First-principles data

The band of the Si-O stretch of OH bonded to Mg and Si (3 modes per cell) at the reacting site after the step Mg-O-H* + HfCl4 → Mg-O-HfCl3* + HCl (earlier: MgCp2 binds at O-H and loses Cp as CpH, then H2O replaces the grafted group's Cp with OH, releasing CpH) on α-cristobalite SiO2(101) with 4.9 single silanols per nm² (1.6 nm² cell) was studied in rev-vdW-DF2 (remark: not checked against measurements; the product may have lower forms), where its IR intensity per cell with the field normal to the surface equals 200 km/mol.